Simulation summary

Rb5Ni2FeO6 (I-42d) was studied in PBE+U, where its energy of formation equals -1.37 eV per atom.
GaVSe4 (Cmmm) was studied in DFT (PBEsol), where its energy of formation equals -0.35 eV per atom.